DFT results

We ran r2SCAN shifted to the HSE06 gap on monoclinic CaBi3O(PO4)3 [P21/m] and found that its RI (long-wavelength limit) is 1.91, its optical dielectric constant is 3.63, its optical constant n at 589 nm is 1.95, its double refraction at long wavelengths is 0.059, its birefringence at 589 nm is 0.069 and its reciprocal dispersive power is 27.
When orthorhombic Fr2TlCoF6 [Immm] is calculated with r2SCAN+U shifted to the HSE06 gap, the RI (long-wavelength limit) is 1.73, the optical dielectric constant is 2.98, the optical constant n at 589 nm is 1.78, the reciprocal dispersive power is 15, the photon energy at which the direct absorption coefficient reaches 1 μm⁻¹ is 2.86 eV and the computed offset of the absorption onset above the band gap is 0.03 eV.
We ran r2SCAN shifted to the HSE06 gap on Nd4Zr3TiO14 [R-3m] and found that its RI (long-wavelength limit) is 2.05, its optical dielectric constant is 4.21, its optical constant n at 589 nm is 2.09, its double refraction at long wavelengths is 0.020, its birefringence at 589 nm is 0.022 and its reciprocal dispersive power is 36.
When tetragonal Rb5AuPoO2 [P4/mmm] is calculated with r2SCAN shifted to the HSE06 gap + spin-orbit coupling, the RI (long-wavelength limit) is 1.89, the optical dielectric constant is 3.58, the optical constant n at 589 nm is 2.02, the double refraction at long wavelengths is 0.122, the birefringence at 589 nm is 0.178 and the photon energy at which the direct absorption coefficient reaches 1 μm⁻¹ is 2.59 eV.
When trigonal Ba3PbTa2O9 [P-3m1] is calculated with r2SCAN shifted to the HSE06 gap, the RI (long-wavelength limit) is 2.11, the optical dielectric constant is 4.46, the optical constant n at 589 nm is 2.17, the double refraction at long wavelengths is 0.027, the birefringence at 589 nm is 0.033 and the reciprocal dispersive power is 25.
We ran r2SCAN shifted to the HSE06 gap on rhombohedral CaBiO3 [R3] and found that its RI (long-wavelength limit) is 2.14, its optical dielectric constant is 4.56, its optical constant n at 589 nm is 2.24, its double refraction at long wavelengths is 0.036, its birefringence at 589 nm is 0.057 and its reciprocal dispersive power is 12.
We ran r2SCAN+rVV10 shifted to the HSE06 gap on monoclinic Sr3Al2As4 [C2/c] and found that its RI (long-wavelength limit) is 2.84, its optical dielectric constant is 8.08, its optical constant n at 589 nm is 3.27, its double refraction at long wavelengths is 0.129, its birefringence at 589 nm is 0.230 and its photon energy at which the direct absorption coefficient reaches 1 μm⁻¹ is 2.31 eV.
When monoclinic BiVO3F [P21/c] is calculated with r2SCAN+U shifted to the HSE06 gap, the RI (long-wavelength limit) is 2.07, the optical dielectric constant is 4.28, the optical constant n at 589 nm is 2.13, the double refraction at long wavelengths is 0.160, the birefringence at 589 nm is 0.174 and the reciprocal dispersive power is 25.